Computed values

Calculations on Cd2TeS in P-4m2 with SCAN yield an energy of mixing from CdTe and CdS in the F-43m structure of 39.65 meV/atom.